First-principles data

[SCAN] rock salt cadmium oxide: density of states within about 0.2 eV of the Fermi level = 0.060 states/eV per atom
[r²SCAN+D3(BJ)] rhombohedral NbS2 (niobium disulfide) (R-3m), -1.5% biaxial strain in the (0001) plane, other dimensions held: density of states within about 0.2 eV of the Fermi level = 0.557 states/eV per atom, mean Fermi velocity = 4.667 10⁵ m/s, energy relative to the unstrained cell = 5.475 meV/atom, mean in-plane stress, positive in tension = -3.082 GPa